DFT results

the Σ43 (335)[1-10] symmetric tilt grain boundary in fcc Cu, pulled along its normal at 0 K with the lateral lattice held, 44-site bicrystal 2.5 Å across at its narrowest with boundaries 12 Å apart, 450 eV cutoff, strain counted from the clean bicrystal's length, tension positive
functional: GGA-PBEsol
remark: the cell's two boundaries interact
normal component of stress at 16.5% extension: 19.0 GPa
normal component of stress at 17.25% extension: 19.3 GPa

perfect crystal of hcp Ru, smallest cell, too small to slip, elongated along the normal to (11-22) at 0 K without lateral cell relaxation or shear, tensile stress counted positive
functional: GGA-PBEsol
normal component of stress at 30% extension: 45.9 GPa